First-principles data

Co3 Hf1 (Pm-3m, no. 221) was studied in GGA-PBEsol, where its heat of formation equals -0.22 eV per atom.
Within r²SCAN, Br2 Ca1 Cl1 Na1 (Cmcm, no. 63) is found to have an average electronic part of the relative permittivity of 2.905 and a long-wavelength refractive index n∞ averaged over polarisation directions of 1.704.
Nb1 Ru1 V2 (P4/mmm, no. 123) was studied in PET-OMAD-S (machine-learned potential), where its cell volume per atom equals 14.0 Å³ per atom.
Au1 La1 Sn1 (F-43m, no. 216) was studied in GGA-PBEsol, where its calculated lowest direct bandgap equals 0.374 eV.
Within PBEsol+SOC, D019 Ni3In (+1.5% biaxial strain in the (11-20) plane) is found to have a mean density of states in a window of roughly ±0.2 eV centred on EF of 1.180 states/eV per atom, a maximum spin magnetic moment on a single atom of 0.182 μB and a largest magnitude of the atomic orbital moment μL of 0.015 μB.
Within PET-OMAD-S (machine-learned potential), Au1 Ga1 Se4 Si1 (I-4, no. 82) is found to have a heat of formation of -0.35 eV per atom.
Within r²SCAN, ScAlN2 (P4/nmm) is found to have a lowest ω_opt(Γ) (< 0 if imaginary) of 110.5 cm⁻¹.
ordered AgInZrTe0.5Se2.5 (Pm, no. 6) was studied in r²SCAN, where its ρ_calc equals 5.976 g/cm3, its ⟨dNN⟩ equals 2.769 angstrom, its unit-cell edge length a equals 8.776 angstrom, its length of lattice vector b equals 3.997 angstrom, its unit-cell parameter c equals 9.517 angstrom and its lattice parameter β (conventional cell) equals 106.8 degrees.
Within r²SCAN, Ag1 S1 Sb1 (C2/m, no. 12) (at 4.5 GPa) is found to have a longest Sb bond length in the first coordination shell of 2.489 angstrom and a dilatation ΔV/V of -11.08 %.
InGa2AlP4 (P-42m) (on the lattice of InGa2AlAs4) was studied in GGA-PBEsol, where its calculated lowest direct bandgap equals 0.818 eV.
Within AM05, SrO2 (C2/c) is found to have a calculated band gap Eg of 2.74 eV.
Within rVV10+U+SOC, EuInAlGe2 (P3m1) is found to have a maximum spin magnetic moment on a single atom of 6.674 μB and a largest magnitude of the atomic orbital moment μL of 0.041 μB.